Calculated properties

HSE06 hybrid DFT predicts that the (100) surface of Al2MoO6 in P42/mnm (9.0 Å film) has a calculated direct band gap of 1.972 eV.
DFT (PBEsol) predicts that Zr3Hf2YN6(1 0 0) in #12 (13.7 Å thick layer) has a near-Fermi-level density of states (DOS, window half-width ≈ 0.2 eV) of 0.269 states/eV per atom.
r2SCAN meta-GGA predicts that Hg5BeTe6(0 1 0) in #8 (6.7 Å thick layer) has a surface energy of 0.2 J/m^2.
DFT (PBEsol) predicts that MnIn2TeO8 in #65 has a highest spin magnetic moment among all atomic sites of 2.494 μB.
DFT (PBEsol) predicts that Mo4W5Cr3V2Ta2 in #121 has a volume per atom of 15 A^3/atom.
r2SCAN+rVV10 predicts that Mg substituting for Hf in HfSe3 in P21/m (6.25% Mg) (remark: doubtful: the cells may differ in a second way, such as a distortion that only some of them made, so their differences needn't come from the stated change) has an average distance from the dopant site to its 8 nearest neighbors of 2.884 Å.
PBEsol+D3 predicts that a substitutional iodine impurity at the selenium site (I(Se)) in pyrite-type MgSe2 (1/16 substitution) has a net spin magnetic moment per cell of 1 μB and a highest spin magnetic moment among all atomic sites of 0.261 μB.
r2SCAN+rVV10 gives a neutral oxygen interstitial (O(i)) in BiAg14Au in #38 (supercell size: 32 atoms) a near-Fermi-level density of states (DOS, window half-width ≈ 0.4 eV) of 0.274 states/eV per atom.
r2SCAN meta-GGA predicts that a substitutional aluminum impurity at the manganese site (Al(Mn)) in MnCuTlSe2 in #119 (1/5 substitution) (remark: not the ground state) has an energy of substitution of 0.6 eV.
HSE06 hybrid DFT gives TiAu2Ga in P4/mmm a calculated E_g of 0.0 eV.
r2SCAN meta-GGA predicts that Sn4Pt2Ir(11-20) in #166 (10.6 Å thick layer) has an electron work function of 4.7 eV.
DFT (PBEsol) predicts that a (100) film of NiPdCaP2 (~8 Å thick, outermost Ca replaced by Sr) has a near-Fermi-level density of states (DOS, window half-width ≈ 0.2 eV) of 0.416 states/eV per atom.
SevenNet-0 (machine-learned potential) gives Sn2ZnNi4Y(11-20) in #166 (10.5 Å thick layer) a surface energy of 1.0 J/m^2.
PBEsol+DMFT gives ZnFe2Ba3O9 in #164 a maximum dynamically screened moment of a d shell in the paramagnetic state of 2.998 μB and a largest instantaneous d-shell magnetic moment of 3.255 μB.
HSE06 hybrid DFT gives Pd substituting for Ti in B11 TiAu in P4/nmm (1 in 16) a near-Fermi-level density of states (DOS, window half-width ≈ 0.4 eV) of 0.457 states/eV per atom.
HISS gives the (11-20) surface of GdCuO2 in R-3m (7.2 Å film) a highest spin magnetic moment among all atomic sites of 6.909 μB.